Calculated properties

r2SCAN meta-GGA run on amorphous gallium-zinc oxide (2:1 Ga:Zn), Ga atom (bonded to 4 O; 3.47 Å from the defect) at an O vacancy holding one H (charge +1; as H on metal; the missing O was bonded to 3 Ga; nearest metals Ga at 1.6 Å, Ga at 2.2 Å, Ga at 2.7 Å, Zn at 3.2 Å and Ga at 3.5 Å) (remark: not checked against measurements; a learned potential made the glass; without the cell's charged background, about 0.2 eV higher per unit of positive charge; with the core hole its sign may differ) finished: initial-state Ga 1s binding energy relative to the average for gallium in the defect-free film = 0.32 eV, change in the atom's initial-state Ga 1s binding energy on introducing the defect = 0.18 eV
r2SCAN meta-GGA run on amorphous gallium-zinc oxide (1:5 Ga:Zn), Ga atom (bonded to 4 O; 3.76 Å from the defect) at an O vacancy (charge +2; the missing O was bonded to 1 Ga and 3 Zn; nearest metals Zn at 2.2 Å, Zn at 2.4 Å, Zn at 2.8 Å, Ga at 2.9 Å and Ga at 3.1 Å) (remark: not checked against measurements; a learned potential made the glass; includes a lasting rearrangement of the glass; without the cell's charged background, about 0.2 eV higher per unit of positive charge; with the core hole its sign may differ) finished: initial-state Ga 1s binding energy relative to the average for gallium in the defect-free film = 0.13 eV, change in the atom's initial-state Ga 1s binding energy on introducing the defect = -0.11 eV
r2SCAN meta-GGA run on amorphous In-Ga oxide (In:Ga = 1:5), Ga atom (bonded to 5 O; 2.77 Å from the defect) at an O vacancy holding one H (charge +1; as H on metal; the missing O was bonded to 1 In and 2 Ga; nearest metals Ga at 1.7 Å, In at 2.2 Å, Ga at 2.8 Å, Ga at 3.0 Å and Ga at 3.3 Å) (remark: not checked against measurements; a learned potential made the glass; includes a lasting rearrangement of the glass; without the cell's charged background, about 0.2 eV higher per unit of positive charge; with the core hole its sign may differ) finished: initial-state Ga 1s binding energy relative to the average for gallium in the defect-free film = 0.51 eV, change in the atom's initial-state Ga 1s binding energy on introducing the defect = 0.40 eV
r2SCAN meta-GGA run on amorphous indium-gallium oxide (1:2 In:Ga), Ga atom (bonded to 5 O; 3.22 Å from the defect) at an O vacancy holding one H (charge -1; as H on metal; the missing O was bonded to 1 In and 2 Ga; nearest metals Ga at 1.7 Å, Ga at 1.9 Å, In at 2.2 Å, In at 3.2 Å and Ga at 3.5 Å) (remark: not checked against measurements; a learned potential made the glass; the structure isn't a minimum in HSE06; metals trap two of the electrons, and in HSE06 such forms are almost never as stable as charge +1; without the cell's charged background, about 0.2 eV higher per unit of positive charge; with the core hole its sign may differ) finished: initial-state Ga 1s binding energy relative to the average for gallium in the defect-free film = 0.05 eV, change in the atom's initial-state Ga 1s binding energy on introducing the defect = 0.05 eV
r2SCAN meta-GGA run on amorphous gallium-zinc oxide (1:1 Ga:Zn), Ga atom (bonded to 4 O; 3.53 Å from the defect) (the higher in shift of 2 such) at an O vacancy with one H 2.4 Å away (charge -1; as H on metal; the missing O was bonded to 1 Ga and 2 Zn; the metals nearest to the vacant site are Ga at 1.4 Å, Zn at 1.6 Å, Zn at 1.7 Å, Ga at 3.3 Å and Ga at 3.4 Å) (remark: not checked against measurements; a learned potential made the glass; metals trap two of the electrons; without the cell's charged background, about 0.2 eV higher per unit of positive charge; with the core hole its sign may differ) finished: initial-state Ga 1s binding energy relative to the average for gallium in the defect-free film = 0.16 eV, change in the atom's initial-state Ga 1s binding energy on introducing the defect = -0.05 eV
r2SCAN meta-GGA run on a-In–Ga–Zn–O with cation ratio In:Ga:Zn = 1:4:1, Ga atom (bonded to 4 O; 3.05 Å from the defect) at an O vacancy (charge +2; the missing O was bonded to 3 Ga; nearest metals Ga at 2.3 Å, Ga at 2.3 Å, Ga at 2.9 Å, Zn at 3.0 Å and Ga at 3.0 Å) (remark: not checked against measurements; a learned potential made the glass; includes a lasting rearrangement of the glass; without the cell's charged background, about 0.2 eV higher per unit of positive charge; with the core hole its sign may differ) finished: initial-state Ga 1s binding energy relative to the average for gallium in the defect-free film = 0.07 eV, change in the atom's initial-state Ga 1s binding energy on introducing the defect = -0.28 eV
r2SCAN meta-GGA run on a-In–Ga–Zn–O with cation ratio In:Ga:Zn = 1:1:2, Ga atom (bonded to 4 O; 3.99 Å from the defect) at interstitial H (charge -1; as a hydroxyl; nearest metals Zn at 2.4 Å, Zn at 2.4 Å, Zn at 2.5 Å, Zn at 2.8 Å and In at 2.9 Å) (remark: not checked against measurements; a learned potential made the glass; it may ionize in a larger cell; metals trap two of the electrons, and in HSE06 such forms are almost never as stable as charge +1; includes a lasting rearrangement of the glass; without the cell's charged background, about 0.2 eV higher per unit of positive charge; with the core hole its sign may differ) finished: initial-state Ga 1s binding energy relative to the average for gallium in the defect-free film = -0.11 eV, change in the atom's initial-state Ga 1s binding energy on introducing the defect = 0.05 eV
r2SCAN meta-GGA run on non-crystalline Ga2O3, Ga atom (bonded to 5 O; 3.33 Å from the defect) at an O vacancy (charge 0; the missing O was bonded to 3 Ga; nearest metals Ga at 1.4 Å, Ga at 1.7 Å, Ga at 2.5 Å, Ga at 3.3 Å and Ga at 3.4 Å) (remark: not checked against measurements; a learned potential made the glass; with the core hole its sign may differ) finished: initial-state Ga 1s binding energy relative to the average for gallium in the defect-free film = 0.06 eV, change in the atom's initial-state Ga 1s binding energy on introducing the defect = -0.02 eV
r2SCAN meta-GGA run on amorphous Ga-Zn oxide (Ga:Zn = 5:1), Ga atom (bonded to 6 O; 3.94 Å from the defect) at interstitial H (charge -1; as a hydroxyl; nearest metals Zn at 2.2 Å, Ga at 2.6 Å, Ga at 2.7 Å, Ga at 2.8 Å and Ga at 2.9 Å) (remark: not checked against measurements; a learned potential made the glass; metals trap two of the electrons; includes a lasting rearrangement of the glass; without the cell's charged background, about 0.2 eV higher per unit of positive charge; with the core hole its sign may differ) finished: initial-state Ga 1s binding energy relative to the average for gallium in the defect-free film = -0.65 eV, change in the atom's initial-state Ga 1s binding energy on introducing the defect = -0.34 eV
r2SCAN meta-GGA run on a-In–Ga–Zn–O with cation ratio In:Ga:Zn = 1:3:2, Ga atom (bonded to 4 O; 3.24 Å from the defect) at an O vacancy (charge 0; the missing O was bonded to 2 Ga and 1 Zn; nearest metals Ga at 1.7 Å, Ga at 1.7 Å, Zn at 2.8 Å, Ga at 3.2 Å and Ga at 3.3 Å) (remark: not checked against measurements; a learned potential made the glass; with the core hole its sign may differ) finished: initial-state Ga 1s binding energy relative to the average for gallium in the defect-free film = -0.17 eV, change in the atom's initial-state Ga 1s binding energy on introducing the defect = -0.12 eV
r2SCAN meta-GGA run on a-InGaZnO4 (cooling rate 3 K/ps), Ga atom (bonded to 4 O; 3.23 Å from the defect) at interstitial H (charge -1; as H on metal; nearest metals In at 1.8 Å, Zn at 2.5 Å, Ga at 2.9 Å, In at 3.1 Å and Ga at 3.1 Å) (remark: not checked against measurements; a learned potential made the glass; usually not the lowest form at this charge; includes a lasting rearrangement of the glass; without the cell's charged background, about 0.2 eV higher per unit of positive charge; with the core hole its sign may differ) finished: initial-state Ga 1s binding energy relative to the average for gallium in the defect-free film = 0.02 eV, change in the atom's initial-state Ga 1s binding energy on introducing the defect = -0.04 eV
r2SCAN meta-GGA run on a-In–Ga–Zn–O with cation ratio In:Ga:Zn = 2:3:1, Ga atom (bonded to 4 O; 2.65 Å from the defect) at an O vacancy (charge +2; the missing O was bonded to 2 In, 1 Ga and 1 Zn; nearest metals In at 2.0 Å, Zn at 2.0 Å, In at 2.4 Å, Ga at 2.6 Å and Ga at 3.6 Å) (remark: not checked against measurements; a learned potential made the glass; without the cell's charged background, about 0.2 eV higher per unit of positive charge; with the core hole its sign may differ) finished: initial-state Ga 1s binding energy relative to the average for gallium in the defect-free film = 0.38 eV, change in the atom's initial-state Ga 1s binding energy on introducing the defect = 0.14 eV
r2SCAN meta-GGA run on a-In–Ga–Zn–O with cation ratio In:Ga:Zn = 3:2:1, Ga atom (bonded to 4 O; 3.05 Å from the defect) at an O vacancy (charge +2; the missing O was bonded to 3 In; nearest metals In at 2.0 Å, In at 2.3 Å, In at 2.4 Å, Ga at 3.1 Å and Ga at 3.4 Å) (remark: not checked against measurements; a learned potential made the glass; without the cell's charged background, about 0.2 eV higher per unit of positive charge; with the core hole its sign may differ) finished: initial-state Ga 1s binding energy relative to the average for gallium in the defect-free film = -0.25 eV, change in the atom's initial-state Ga 1s binding energy on introducing the defect = -0.28 eV
r2SCAN meta-GGA run on amorphous indium-gallium oxide (1:1 In:Ga), Ga atom (bonded to 4 O; to 5 O without the defect; 2.53 Å from the defect) at an O vacancy with one H 2.1 Å away (charge -1; as H on metal; the missing O was bonded to 1 In and 2 Ga; the metals nearest to the vacant site are Ga at 1.4 Å, In at 1.7 Å, Ga at 2.5 Å, Ga at 3.4 Å and Ga at 3.4 Å) (remark: not checked against measurements; a learned potential made the glass; the structure isn't a minimum in HSE06; metals trap two of the electrons, and in HSE06 such forms are almost never as stable as charge +1; without the cell's charged background, about 0.2 eV higher per unit of positive charge; with the core hole its sign may differ) finished: initial-state Ga 1s binding energy relative to the average for gallium in the defect-free film = 0.29 eV, change in the atom's initial-state Ga 1s binding energy on introducing the defect = 0.31 eV
r2SCAN meta-GGA run on a-In–Ga–Zn–O with cation ratio In:Ga:Zn = 1:3:6, Ga atom (bonded to 4 O; 3.85 Å from the defect) at an O vacancy (charge +2; the missing O was bonded to 4 Zn; nearest metals Zn at 2.4 Å, Zn at 2.8 Å, Zn at 3.0 Å, Zn at 3.1 Å and Ga at 3.6 Å) (remark: not checked against measurements; a learned potential made the glass; includes a lasting rearrangement of the glass; without the cell's charged background, about 0.2 eV higher per unit of positive charge; with the core hole its sign may differ) finished: initial-state Ga 1s binding energy relative to the average for gallium in the defect-free film = 0.29 eV, change in the atom's initial-state Ga 1s binding energy on introducing the defect = 0.02 eV
r2SCAN meta-GGA run on amorphous indium-gallium oxide (3:1 In:Ga), Ga atom (bonded to 5 O; to 6 O without the defect; 2.11 Å from the defect) at an O vacancy holding one H (charge +1; as H on metal; the missing O was bonded to 3 In and 1 Ga; nearest metals In at 2.0 Å, In at 2.1 Å, Ga at 2.1 Å, In at 2.7 Å and Ga at 3.7 Å) (remark: not checked against measurements; a learned potential made the glass; without the cell's charged background, about 0.2 eV higher per unit of positive charge; with the core hole its sign may differ) finished: initial-state Ga 1s binding energy relative to the average for gallium in the defect-free film = 0.26 eV, change in the atom's initial-state Ga 1s binding energy on introducing the defect = 0.34 eV
r2SCAN meta-GGA run on amorphous In-Ga oxide (In:Ga = 2:1), Ga atom (bonded to 5 O; 3.68 Å from the defect) at an O vacancy holding two H (charge 0; as two H on metals; the missing O was bonded to 2 In and 2 Ga; nearest metals Ga at 2.0 Å, Ga at 2.0 Å, In at 2.6 Å, In at 2.6 Å and Ga at 3.5 Å) (remark: not checked against measurements; a learned potential made the glass; with the core hole its sign may differ) finished: initial-state Ga 1s binding energy relative to the average for gallium in the defect-free film = 0.33 eV, change in the atom's initial-state Ga 1s binding energy on introducing the defect = -0.04 eV
r2SCAN meta-GGA run on amorphous In-Ga-Zn oxide (In:Ga:Zn = 1:2:1), Ga atom (bonded to 4 O; 3.07 Å from the defect) at an O vacancy holding one H (charge -1; as H on metal; the missing O was bonded to 1 In, 1 Ga and 1 Zn; nearest metals In at 1.6 Å, Zn at 1.9 Å, Ga at 2.1 Å, Ga at 3.1 Å and Ga at 3.3 Å) (remark: not checked against measurements; a learned potential made the glass; it may ionize in a larger cell; metals trap two of the electrons, and in HSE06 such forms are almost never as stable as charge +1; includes a lasting rearrangement of the glass; without the cell's charged background, about 0.2 eV higher per unit of positive charge; with the core hole its sign may differ) finished: initial-state Ga 1s binding energy relative to the average for gallium in the defect-free film = -0.13 eV, change in the atom's initial-state Ga 1s binding energy on introducing the defect = 0.05 eV
r2SCAN meta-GGA run on a-In–Ga–Zn–O with cation ratio In:Ga:Zn = 2:1:3, Ga atom (bonded to 4 O; 3.11 Å from the defect) at an O vacancy holding one H (charge -1; as H on metal; the missing O was bonded to 3 In; nearest metals In at 2.1 Å, In at 2.6 Å, In at 2.6 Å, Ga at 2.6 Å and Ga at 3.1 Å) (remark: not checked against measurements; a learned potential made the glass; the structure isn't a minimum in HSE06; it may ionize in a larger cell; metals trap two of the electrons, and in HSE06 such forms are almost never as stable as charge +1; without the cell's charged background, about 0.2 eV higher per unit of positive charge; with the core hole its sign may differ) finished: initial-state Ga 1s binding energy relative to the average for gallium in the defect-free film = 0.14 eV, change in the atom's initial-state Ga 1s binding energy on introducing the defect = -0.03 eV
r2SCAN meta-GGA run on a-In–Ga–Zn–O with cation ratio In:Ga:Zn = 2:1:1, Ga atom (neighbours O at 1.82, 1.82 and 1.94 Å; H at 1.63 Å; nearest metal In at 3.10 Å; 1.63 Å from the defect) at an O vacancy holding one H (charge +1; as H on metal; the missing O was bonded to 1 In and 2 Ga; nearest metals Ga at 1.7 Å, Ga at 2.2 Å, In at 2.3 Å, In at 3.0 Å and Zn at 3.4 Å) (remark: not checked against measurements; a learned potential made the glass; without the cell's charged background, about 0.2 eV higher per unit of positive charge; with the core hole its sign may differ) finished: initial-state Ga 1s binding energy relative to the average for gallium in the defect-free film = 0.19 eV, change in the atom's initial-state Ga 1s binding energy on introducing the defect = 0.39 eV
r2SCAN meta-GGA run on a-In–Ga–Zn–O with cation ratio In:Ga:Zn = 1:1:4, Ga atom (bonded to 4 O; 3.27 Å from the defect) at an O vacancy holding one H (charge -1; as H on metal; the missing O was bonded to 1 In, 1 Ga and 2 Zn; nearest metals Ga at 1.9 Å, Zn at 2.1 Å, In at 2.4 Å, Zn at 2.6 Å and In at 3.3 Å) (remark: not checked against measurements; a learned potential made the glass; it may ionize in a larger cell; metals trap two of the electrons, and in HSE06 such forms are almost never as stable as charge +1; without the cell's charged background, about 0.2 eV higher per unit of positive charge; with the core hole its sign may differ) finished: initial-state Ga 1s binding energy relative to the average for gallium in the defect-free film = -0.29 eV, change in the atom's initial-state Ga 1s binding energy on introducing the defect = 0.04 eV
r2SCAN meta-GGA run on a-In–Ga–Zn–O with cation ratio In:Ga:Zn = 5:1:3, Ga atom (bonded to 4 O; 3.15 Å from the defect) at an O vacancy (charge +2; the missing O was bonded to 2 In and 2 Zn; nearest metals Zn at 1.8 Å, Zn at 2.0 Å, In at 2.4 Å, In at 2.4 Å and Ga at 3.1 Å) (remark: not checked against measurements; a learned potential made the glass; includes a lasting rearrangement of the glass; without the cell's charged background, about 0.2 eV higher per unit of positive charge; with the core hole its sign may differ) finished: initial-state Ga 1s binding energy relative to the average for gallium in the defect-free film = 0.35 eV, change in the atom's initial-state Ga 1s binding energy on introducing the defect = 0.39 eV
r2SCAN meta-GGA run on amorphous In-Ga-Zn oxide (In:Ga:Zn = 3:1:1), Ga atom (bonded to 5 O; 3.46 Å from the defect) at interstitial H (charge -1; as H on metal; nearest metals In at 1.8 Å, In at 2.0 Å, Ga at 3.2 Å, Zn at 3.3 Å and Ga at 3.5 Å) (remark: not checked against measurements; a learned potential made the glass; usually not the lowest form at this charge; without the cell's charged background, about 0.2 eV higher per unit of positive charge; with the core hole its sign may differ) finished: initial-state Ga 1s binding energy relative to the average for gallium in the defect-free film = 0.08 eV, change in the atom's initial-state Ga 1s binding energy on introducing the defect = -0.07 eV